Calculations on the point defect V_In⁰ in orthorhombic In2Ag5Au [Pbam] (32-atom host supercell) with r²SCAN yield an average outward breathing displacement of the defect's nearest neighbours of -0.060 Å and a maximum change in position of a host atom of 0.115 Å.
With HSE, we obtain for the point defect Hf_Ti⁰ (site 1 of 2) in orthorhombic Ti2HfSiO8 [Cmm2] (48-atom host supercell) an average outward breathing displacement of the defect's nearest neighbours of 0.089 Å and a maximum change in position of a host atom of 0.098 Å.
Calculations on the point defect V_Cs⁰ in rhombohedral LaCsTe2 [R-3m] (28-atom host supercell) with r²SCAN yield an average outward breathing displacement of the defect's nearest neighbours of 0.020 Å and a maximum change in position of a host atom of 0.124 Å.
With r²SCAN, we obtain for the point defect V_Te⁰ in tetragonal ordered Mg0.25Cd0.75Te [I-42m] (32-atom host supercell) an average outward breathing displacement of the defect's nearest neighbours of -0.311 Å and a maximum change in position of a host atom of 1.156 Å.
Calculations on the point defect V_Cd⁰ in orthorhombic ordered Cd0.25Hg0.25Zn0.5Te [Amm2] (32-atom host supercell) with r²SCAN yield an average outward breathing displacement of the defect's nearest neighbours of -0.234 Å and a maximum change in position of a host atom of 0.255 Å.
With r²SCAN, we obtain for the point defect V_Sn⁰ (site 2 of 3) in tetragonal ordered Sn0.3125Ge0.6875 [P-4m2] (32-atom host supercell) an average outward breathing displacement of the defect's nearest neighbours of -0.373 Å and a maximum change in position of a host atom of 0.381 Å.
Calculations on the point defect Te_P⁰ in rhombohedral La2PTe [R3m] (28-atom host supercell) with r²SCAN yield an average outward breathing displacement of the defect's nearest neighbours of 0.171 Å and a maximum change in position of a host atom of 0.184 Å.
With r²SCAN, we obtain for the point defect V_Ba⁰ in tetragonal AgMgBa [I4/mmm] (30-atom host supercell) an average outward breathing displacement of the defect's nearest neighbours of 0.027 Å and a maximum change in position of a host atom of 0.279 Å.
With r²SCAN, we obtain for the point defect Cd_Zn⁰ (site 2 of 2) in trigonal Zn5CdO6 [P31m] (36-atom host supercell) an average outward breathing displacement of the defect's nearest neighbours of 0.188 Å and a maximum change in position of a host atom of 0.196 Å.
With HSE, we obtain for the point defect As_Al⁰ (site 3 of 6) in rhombohedral Al6InP4As3 [R3m] (42-atom host supercell) an average outward breathing displacement of the defect's nearest neighbours of 0.125 Å and a maximum change in position of a host atom of 0.142 Å.
With r²SCAN, we obtain for the point defect V_Sb⁰ in rock salt LaSb (32-atom host supercell) an average outward breathing displacement of the defect's nearest neighbours of 0.071 Å and a maximum change in position of a host atom of 0.071 Å.
Calculations on the point defect Co_Ru⁰ in orthorhombic NiCoRuV [Pmmm] (32-atom host supercell) with r²SCAN (remark: doubtful) yield an average outward breathing displacement of the defect's nearest neighbours of -0.029 Å and a maximum change in position of a host atom of 0.053 Å.
Calculations on a neutral Bi vacancy (next to 6 S) in Bi3TeS2 [P-3m1] (48-atom cell) with r²SCAN+D3(BJ) yield an average outward breathing displacement of the defect's nearest neighbours of 0.153 Å and a maximum change in position of a host atom of 0.344 Å.
With r²SCAN, we obtain for the point defect V_In⁰ (site 2 of 7) in triclinic In7P2Sb5 [P1] (28-atom host supercell) an average outward breathing displacement of the defect's nearest neighbours of -0.344 Å and a maximum change in position of a host atom of 0.503 Å.
Calculations on the point defect V_B⁰ in orthorhombic W3B [Cmcm] (24-atom host supercell) with r²SCAN yield an average outward breathing displacement of the defect's nearest neighbours of -0.012 Å and a maximum change in position of a host atom of 0.054 Å.
Calculations on the point defect V_Sc⁰ (8-fold site) in tetragonal Cu2HfSc3 [P4/mmm] (24-atom host supercell) with r²SCAN yield an average outward breathing displacement of the defect's nearest neighbours of -0.013 Å and a maximum change in position of a host atom of 0.072 Å.
With r²SCAN, we obtain for the point defect Hf_Sb⁰ in trigonal VHf6Sb2 [P31m] (27-atom host supercell) an average outward breathing displacement of the defect's nearest neighbours of -0.005 Å and a maximum change in position of a host atom of 0.225 Å.
Calculations on the point defect V_Mg⁰ (next to 3 Ga and 6 Mg) in triclinic Ga2Mg3Ba [P-1] (36-atom host supercell) with r²SCAN yield an average outward breathing displacement of the defect's nearest neighbours of -0.053 Å and a maximum change in position of a host atom of 0.310 Å.
With rVV10, we obtain for the point defect V_P⁰ in trigonal HgP2 [P-3m1] (27-atom host supercell) an average outward breathing displacement of the defect's nearest neighbours of 0.134 Å and a maximum change in position of a host atom of 0.320 Å.
With r²SCAN, we obtain for the point defect Al_Ni⁰ in tetragonal AlCu2Ni [I-4m2] (32-atom host supercell) an average outward breathing displacement of the defect's nearest neighbours of 0.032 Å and a maximum change in position of a host atom of 0.122 Å.
With GGA-PBEsol, we obtain for a neutral I vacancy (site 1 of 2) in CsAuI4O12 [C2] (36-atom cell) an average outward breathing displacement of the defect's nearest neighbours of -0.260 Å and a maximum change in position of a host atom of 2.215 Å.
With r²SCAN, we obtain for a neutral Sc-on-Zn antisite (site 2 of 3) in Sc6Zn5Si [Cmmm] (36-atom cell) an average outward breathing displacement of the defect's nearest neighbours of 0.121 Å and a maximum change in position of a host atom of 0.205 Å.
With r²SCAN, we obtain for a neutral Ti-on-Ru antisite (next to 2 Al and 6 Ti) in Ti2Ru3RhAl2 [Pmm2] (32-atom cell) an average outward breathing displacement of the defect's nearest neighbours of 0.084 Å and a maximum change in position of a host atom of 0.156 Å.
With r²SCAN, we obtain for a neutral Sr vacancy in Sr2CaPt7Si2 [C2/m] (36-atom cell) an average outward breathing displacement of the defect's nearest neighbours of -0.048 Å and a maximum change in position of a host atom of 0.431 Å.
Calculations on the point defect V_S⁰ in tetragonal InSc8S4 [I4/m] (26-atom host supercell) with r²SCAN yield an average outward breathing displacement of the defect's nearest neighbours of -0.060 Å and a maximum change in position of a host atom of 0.115 Å.
Calculations on the point defect V_Sb⁰ in monoclinic SnLa4SbSe2 [P2/m] (32-atom host supercell) with r²SCAN yield an average outward breathing displacement of the defect's nearest neighbours of 0.014 Å and a maximum change in position of a host atom of 0.044 Å.
Calculations on the point defect V_Co⁰ (site 3 of 13) in monoclinic PdCo13 [Cm] (42-atom host supercell) with GGA-PBEsol yield an average outward breathing displacement of the defect's nearest neighbours of -0.026 Å and a maximum change in position of a host atom of 0.051 Å.
With r²SCAN, we obtain for the point defect V_Ni⁰ (site 2 of 3) in tetragonal Ni4MnY2P3 [P-4m2] (40-atom host supercell) an average outward breathing displacement of the defect's nearest neighbours of 0.024 Å and a maximum change in position of a host atom of 0.077 Å.
Calculations on the point defect V_Se⁰ (next to 3 Mo) in hexagonal Mo3NbS4Se4 [P-6m2] (36-atom host supercell) with r²SCAN+D3(BJ) yield an average outward breathing displacement of the defect's nearest neighbours of -0.006 Å and a maximum change in position of a host atom of 0.074 Å.
With r²SCAN, we obtain for the point defect Ga_Si⁰ (site 2 of 3) in tetragonal GaPt3Sr2Si4 [P-4m2] (30-atom host supercell) an average outward breathing displacement of the defect's nearest neighbours of 0.073 Å and a maximum change in position of a host atom of 0.073 Å.
Calculations on the point defect Co_Ga⁰ (13-fold site) in rhombohedral Ga4CoIr2 [R-3m] (28-atom host supercell) with r²SCAN yield an average outward breathing displacement of the defect's nearest neighbours of -0.014 Å and a maximum change in position of a host atom of 0.035 Å.
Calculations on a neutral N vacancy in MgZr2N [R3m] (28-atom cell) with r²SCAN yield an average outward breathing displacement of the defect's nearest neighbours of 0.031 Å and a maximum change in position of a host atom of 0.043 Å.